Compound & Space group & System & Theory & Work function Φ [eV] \\
\hline
(11-20) Ta2NbSiC4 surface & P3m1 & thickness t = 8.2 Å & DFT (PBEsol) & 4.11 \\